formula; symmetry; case; theory; specific surface energy [J m⁻²]
(110) Sc2RuNi surface; P4/mmm, No. 123; 11.2-Å-thick slab; DFT-r2SCAN; 1.9